formula  system  theory  remark  energy of the transition state with respect to the separated reactants (free molecule and glass) [eV]
hydrogenated amorphous silicon carbonitride (SiCN:H) with 21% H (modelled as Si46N32C26H28)  reaction Si-H + NH3 → Si-NH2 + H2 of one molecule with one Si-H bond, lowest found in a search over such bonds  r2SCAN on r2SCAN+rVV10 geometries  barely checked against measurements; the glass is a bond-switching model; this glass's gap and easiest reactions may be those of defects; probably about 0.2 eV too low, to judge by coupled cluster on molecules  0.77